Calculated properties

## initially bare TiN(100), then modified (added H: 16.8 per nm²), recoil ejection of NH3 from the surface, kick along the outward normal to the group NH3 as a whole, which has 1 N-Ti bond to the surface and whose N lies 0.49 Å below the highest atom, 0.71 nm² cell at 0 K, one trajectory after a recoil of 1.636 eV
r²SCAN molecular dynamics results
remark: may be off, as the trajectory didn't conserve energy well
peak restoring force F_max on NH3: 1.20 eV/Å
outward z-displacement of NH3 at the point of maximum force: 0.48 Å
θ of ejected NH3 (from the normal, on clearing the surface): 2 °
lateral kinetic energy of NH3 as it clears the surface: 0.00 eV
rotation-vibration kinetic energy of the NH3 fragment as it breaks free of the surface: 0.04 eV
total kinetic energy of the slab atoms at the moment the NH3 comes clear: 0.04 eV

## Al(CH3CH(CH2)CH3)2Cl* decomposition to Al(CH3CH(CH2)CH3)2* + Cl* on the Al termination of NiAl(100)
r²SCAN+rVV10//rev-vdW-DF2 results
remark: the same calculation in rev-vdW-DF2 missed its lab check
transition-state energy relative to the adsorbed reactant: 0.30 eV
transition-state energy referenced to the vapour-phase reactant: -2.11 eV

## (001)-oriented ferroelectric BaTiO3 film (P4mm) sandwiched between short-circuited VN(001) electrodes, 16 cation planes thick, ending in TiO2 below and BaO above, rock-salt VN strained to fit the film, abrupt single-domain model, at the bottom electrode
r²SCAN+rVV10 results
remark: this method missed its lab check; carriers spilled into the film in r2SCAN+rVV10, so barriers and fields reflect a pinned band edge, not the interface; includes any change in the interface's bonding
Φ_n(P away from electrode) − Φ_n(P toward electrode): -0.07 eV
λ_eff: -0.009 Å

## the aqueous oxidation of the Si-Si bond of SiH(SiH3)2-SiH3 (a cluster model of silicon) by HO2⁻, 4 further explicit waters, etchant at 1 mol/L, multistep oxidation
PBE0-D3(BJ)/SMD//B3LYP-D4 results
remark: this method missed its lab check
Δ‡G at 25 °C (greatest increase from the reactants or any preceding local minimum): 46.0 kJ mol⁻¹
common logarithm of the transition-state theory (TST) rate per bond per second in 1 molar etchant at 25 °C: 4.7

## near-interface carbon interstitial in Al2O3/4H-SiC(0001), 3.1 Å into the amorphous Al2O3 from interface 1, the Si face, (0001), of 4H-SiC against Al2O3, bonded to 1 Al + 2 O at charge +2, bonded to 4 Al at charge -4
HSE results
remark: one site in one model; shallow levels aren't counted; includes a wider rearrangement of the stack; the defect moves or rebonds away from this site; its depth differs with its charge
favoured charge state with the Fermi energy at the 4H-SiC VBM: 2 e
defect charge state with the Fermi level at the conduction band edge of 4H-SiC: -4 e

## reaction Al(EtCp)(CH3)* → Al(EtCp)* + CH3* on Al/Co-terminated CoAl(110)
harmonic transition-state theory on rev-vdW-DF2 results
remark: this method missed its lab check on barriers; an adsorbate's ring lies on the surface, and has nearly left its metal; a much lower path may exist
log10(k_1/s⁻¹), forward step, T = 200 °C: -3.5
log10(k_1/s⁻¹), forward step, T = 300 °C: -0.9
log10(k_1/s⁻¹), forward step, T = 400 °C: 1.0

## bare Ru(0001), band of the skeletal bend at C bonded to O and W (mixed with the skeletal bend at W bonded to four C and four Ru; the lower in wavenumber of 2 such; 2 modes per cell) at the reacting site after the step W(CO)5* → W(CO)4* + CO* (earlier: W(CO)6 dissociates at its bond to CO), 1.0 nm² cell
GGA-PBEsol results
remark: such values missed their lab check in r2SCAN+rVV10; the product may have lower forms
harmonic vibrational frequency (intensity-weighted average): 375 cm-1

## gaseous Cu(nacnac)(NCMe), name: (acetonitrile)(N,N'-dimethyl-2,4-pentanediiminato)copper
binary-encounter-Bethe (BEB) theory on G0W0 levels//ωB97X-D3(BJ) results
remark: not checked against measurements
k_iz (Maxwellian, T_e = 2 eV): 1.6e-15 m³/s
k_iz (Maxwellian, T_e = 3 eV): 9.1e-15 m³/s
k_iz (Maxwellian, T_e = 5 eV): 4.9e-14 m³/s
k_iz (Maxwellian, T_e = 10 eV): 2.3e-13 m³/s

## near-interface hydrogen interstitial in SiO2/4H-SiC(1-100), site in a-SiO2 at 1.7 Å from interface no. 1, coordinated by 1 O in the +1 state and by 1 O in the -1 state
HSE results
remark: one site in one model; its rebonding leaves an atom further out short of a bond; involves a charge that breaks a bond of the interface's own; the H stays a proton, with its electrons on the stack's own atoms; this method missed its lab check
Fermi level above the amorphous SiO2 VBM at which charge states 0 and -1 have equal formation energy: 4.15 eV
depth of the (0/-1) defect level below the conduction band edge of amorphous SiO2: 3.32 eV

## initially bare Si(100), with buckled dimers (p(2×2)), after adsorbing 6.8 HBr per nm², 1.18 nm² cell
RPBE//r²SCAN+rVV10 results
remark: a rebuilt layer, which a real surface needn't reach; r2SCAN+rVV10 missed its lab check on level shifts
change in vacuum level on surface modification, aligned to the potential in the slab interior: 0.30 eV

## α-quartz SiO2 (space group P3221), N on O's site next to interstitial Li, in its lowest form at each charge
r²SCAN results
remark: not checked against measurements
relaxation volume ΔV_rel of the +1 charge state, Fermi energy at the valence band edge: 8.1 Å³
relaxation volume for q = +1, E_F at the CBM: 23.0 Å³

## clean m-HfO2(001), N atom (bonded to 2 C and Hf; one of 2 alike) of intact adsorbed Hf(NMe2)4, 0.95 nm⁻² coverage
HSE06 ΔSCF on r²SCAN+rVV10 geometries results
remark: not checked against measurements; the surface is metastable, as it has a lower form; partly dissociated, with a bond stretched by over 18%; includes a rearrangement of the slab
shift of the nitrogen 1s binding energy from that of nitrogen bonded to 2 C and one Hf in tetrakis(dimethylamino)hafnium vapour: -0.27 eV

## (0001)-oriented wurtzite Al0.86B0.14N between short-circuited silicon-terminated NiSi2(111) electrodes, 8 cation planes thick, ordered alloy with zigzag chains of the rarer cation, fluorite-type NiSi2 strained to fit the film, abrupt single-domain model, at the interface that the polarization points away from
r²SCAN+rVV10 results
remark: not checked against measurements; the electrode is strained by up to 5.8%; an electrode reconstructed
number of contacts per unit area between film N and electrode Si atoms: 12.6 per nm²
closest N(film)···Si(electrode) contact: 1.85 Å
mean contact distance between the film's nitrogen and the electrode's silicon atoms: 1.91 Å
number of contacts per unit area between film B and electrode Si atoms: 1.8 per nm²
closest B(film)···Si(electrode) contact: 2.14 Å
mean contact distance between the film's boron and the electrode's silicon atoms: 2.14 Å

## SiMe3(NHSiMe3) adsorbed on bare bixbyite In2O3(111), molecularly adsorbed at 0.56 per nm²
RPBE-D3//r²SCAN+rVV10 results
remark: not checked against measurements; at best metastable, as a reacted form is lower in r2SCAN+rVV10
energy of adsorption, negative when adsorption is favorable: -1.04 eV

## Pt(111) (clean surface), C atom (in C6H5CoO; bonded to O and Co, and to Pt of the surface) of the adsorbed product of the step CoCp(CO)2 → Co(C5H5)(CO)* + CO*, 0.94 nm⁻² coverage
RPBE ΔSCF on r²SCAN+rVV10 geometries results
remark: not checked against measurements; not fully relaxed in its magnetic state; the product may have lower forms
C 1s CLS (ref. C bonded to O and Co in gaseous Co(C5H5)(CO)2, work function of the adsorbate-free surface added): -1.39 eV

## Ti2CN (space group I41/amd, tetragonal), Nb at an interstitial site, alloy with ordered site occupancies
RPBE on r²SCAN geometries results
remark: not checked against measurements; it pushes an atom of Ti off its site
Nb defect formation energy (reference: elemental bulk Nb): 8.63 eV